DFT results

* LiFeSiO4 (Pc, monoclinic): r²SCAN+U crystal density 3.10 g cm⁻³, energy above the lowest-energy combination of other phases 82 meV/atom
* strontium silver selenide SrAg2Se2 (P-3m1, trigonal): AFQMC on cohesion (against r²SCAN) ΔE_coh (AFQMC − DFT) -0.05 eV/atom